Simulation summary

| formula | space group | case | theory | result | observed |
|---|---|---|---|---|---|
| Ti4PdInC2 | P-6m2 | fixed Ti4CuInC2 cell | r2SCAN | density of states within about 0.2 eV of the Fermi level 0.683 states/eV per atom | - |
| SnTaS3Se | P3m1 | - | HSE06 | density of states within about 0.2 eV of the Fermi level 0.290 states/eV per atom | - |
| Ti3Zn2Ga | P4/mmm | (001) plane strained biaxially by -0.75% | AM05 | density of states within about 0.2 eV of the Fermi level 0.947 states/eV per atom; energy relative to the unstrained cell 0.753 meV/atom; mean in-plane stress, positive in tension -1.099 GPa | - |
| Ti3Ru | Immm | - | rVV10 | density of states within about 0.2 eV of the Fermi level 1.158 states/eV per atom; mean Fermi velocity 2.630 10⁵ m/s | - |
| Rb2PdF5 | P4/mmm | +2.4% equibiaxial strain in (100), other strain components zero | rev-vdW-DF2 | density of states within about 0.2 eV of the Fermi level 0.076 states/eV per atom; energy relative to the unstrained cell 5.477 meV/atom; mean in-plane stress, positive in tension 1.694 GPa | - |
| MgZrRu4 | F-43m | fixed MgZrFe4 cell | HSE06 | density of states within about 0.2 eV of the Fermi level 0.614 states/eV per atom | - |
| NiAl2 | Fm-3m | - | PBEsol | density of states within about 0.2 eV of the Fermi level 0.435 states/eV per atom; mean Fermi velocity 8.886 10⁵ m/s | - |
| Zr2Nb2VN5 | P3m1 | - | r2SCAN | density of states within about 0.2 eV of the Fermi level 0.351 states/eV per atom | - |
| Ni6Ge2Si | P-62m | (0001) plane strained biaxially by +1% | HSE06 | density of states within about 0.2 eV of the Fermi level 0.199 states/eV per atom | - |
| Pd7Sb | Fm-3m | - | r2SCAN+SOC | density of states within about 0.2 eV of the Fermi level 1.100 states/eV per atom | - |
| 1T-ZrTe2 | P-3m1 | +4.5% uniaxial strain along [1-100], other dimensions held | LDA | density of states within about 0.2 eV of the Fermi level 0.299 states/eV per atom; mean Fermi velocity 3.704 10⁵ m/s; energy relative to the unstrained cell 14.36 meV/atom; uniaxial stress, positive in tension 3.484 GPa | - |
| TaMo5 | P-3m1 | - | OFR2 | density of states within about 0.2 eV of the Fermi level 0.528 states/eV per atom | - |
| VFe | Pm-3m | - | LDA | density of states within about 0.2 eV of the Fermi level 1.474 states/eV per atom; mean Fermi velocity 2.638 10⁵ m/s; spin polarisation near the Fermi level 56.20 %; largest spin moment on one atom 0.710 μB | ordered moment 0.91 μB (for Fe, ordered alloy, average Fe moment) |
| W8NbMo | P-1 | (001) plane strained biaxially by -4.5% | r2SCAN | density of states within about 0.2 eV of the Fermi level 0.416 states/eV per atom; energy relative to the unstrained cell 114.9 meV/atom; mean in-plane stress, positive in tension -27.19 GPa | - |
| La2CuZnSi2 | P-6m2 | - | MS2 | density of states within about 0.2 eV of the Fermi level 0.813 states/eV per atom | - |
| MoP | P-6m2 | +4.5% shear strain between [0001] and [11-20] | WC | density of states within about 0.2 eV of the Fermi level 0.405 states/eV per atom; mean Fermi velocity 6.000 10⁵ m/s | - |
| ZrNb3C2N2 | P3m1 | fixed TaNb3C2N2 cell | HSE12+SOC | density of states within about 0.2 eV of the Fermi level 0.404 states/eV per atom | - |
| W4Rh | I4/m | - | r2SCAN+SOC | density of states within about 0.2 eV of the Fermi level 0.989 states/eV per atom | - |
| Y6InSnC2 | Fm-3m | fixed Y6SnGeC2 cell | PBEsol | density of states within about 0.2 eV of the Fermi level 0.300 states/eV per atom | - |
| In3SbTe2 (IST) | Immm | at a pressure of 2 GPa | HSE06 | density of states within about 0.2 eV of the Fermi level 0.245 states/eV per atom | - |
| ordered TiPtCuIn0.5Al0.5 | P-4m2 | - | BEEF-vdW | density of states within about 0.2 eV of the Fermi level 0.473 states/eV per atom | - |
| rutile vanadium dioxide | - | +1.5% equibiaxial strain in (110), other strain components zero | v2-sregTM | density of states within about 0.2 eV of the Fermi level 0.507 states/eV per atom; spin polarisation near the Fermi level 99.98 %; largest spin moment on one atom 1.095 μB | - |
| ordered BaGe1.5Si0.5 | P-6m2 | - | PBEsol | density of states within about 0.2 eV of the Fermi level 0.484 states/eV per atom; shear modulus (Hill average) 15.22 GPa; Young's modulus (Hill average) 41.00 GPa; elastic constant C11 62.27 GPa; elastic constant C12 54.31 GPa; elastic constant C13 24.52 GPa | - |
| LaCuAuAg | R3m | - | PBEsol | density of states within about 0.2 eV of the Fermi level 0.592 states/eV per atom; mean Fermi velocity 4.836 10⁵ m/s; shear modulus (Hill average) 23.87 GPa; Young's modulus (Hill average) 65.51 GPa; elastic constant C11 135.1 GPa; elastic constant C12 82.80 GPa | - |